Simulation summary

Si3N4(0001) (β phase) covered by NH2 at 6.0 per nm² and NH at 6.0 per nm², etch step (*N)2(*NH)SiF + HCl(g) → (*N)2SiClF···*NH2 (HCl adding across the Si-N back bond (to *NH)), surface area of 1.50 nm² per cell / RPBE//r2SCAN+rVV10 (remark: not checked against measurements; a proton is already shared or passed in the adsorbed state) / adsorption energy before reaction (negative if bound): -0.52 eV
bare α-Al2O3 (0001) substrate, N atom (bonded to H, C and Si, and to Al of the surface; one of 2 alike) of intact adsorbed SiH2(NHtBu)2, adsorption density 0.73 nm⁻² / r2SCAN ΔSCF on r2SCAN+rVV10 geometries (remark: not checked against measurements; partly dissociated, with a bond stretched by over 18%; a bond of the surface opens) / core-level N 1s binding-energy shift (relative to N bonded to H, C and Si in gaseous SiH2(NHtBu)2): -0.13 eV
wurtzite GaN, complex of a S dopant on a N site and a Mn dopant on a Ga site, net spin moment: 3 μB for charge +2, 4 μB for charge +1 / DD-r2SCAN (remark: the pair isn't bound at some charges; such barriers missed their lab check, and real ones can be far lower) / classical capture barrier from the configuration-coordinate curves (hole capture at charge +1): 0.00 eV / Marcus capture barrier (hole capture at charge +1): 0.00 eV
bulk solid GaF3 (space group R-3c), etch reaction GaF3(s) + 2 CH3SH(g) → GaF(SCH3)2(g) + 2 HF(g) / RPBE//r2SCAN+rVV10 (remark: only r2SCAN+rVV10 has a lab check's verdict) / overall reaction energy per atom removed: 0.79 eV